Simulation summary

crystal, symmetry, system, theory, theoretical largest energy gap near the Fermi level [eV], theoretical HOMO-LUMO energy gap ΔEHL [eV]
CaB2O4, P1, -, DD-RSH-CAM, 9.696, 9.696
Ga6Te3SeS2, Cm, "Al substituting for Ga (site 4 of 6), 1 in 18", rVV10, 0.693, 0.693